Task: estimate the r2SCAN+rVV10 result for CaSeO4·2H2O (#15).
Answer: atomic volume 10.7 Å³/atom